Ca3AlSb3 [Pnma, No. 62], (100) face | r²SCAN | surface energy: 0.5 J/m2
La3Ni3Sn4 [I-43d, No. 220], (310) face, ISPIN = 1 | r²SCAN | surface energy: 1.0 J/m2
WMo2NiB3 [Cmcm, No. 63], (001) face, ISPIN = 1 | r²SCAN | surface energy: 3.3 J/m2
C15 ZrCo2, (111) face | r²SCAN | surface energy: 2.5 J/m2
SrAl2S4 [Cccm, No. 66], (011) face | r²SCAN | surface energy: 0.3 J/m2
Sb(N3)3 [R-3], (2-1-13) surface | r2SCAN+rVV10 | surface energy: 0.2 J/m2
GdFe4B [P6/mmm], (0001) surface | r²SCAN | surface energy: 2.3 J/m2
AlCrO3 [P2_1/m, No. 11], (001) face | r2SCAN+U+rVV10 | surface energy: 0.6 J/m2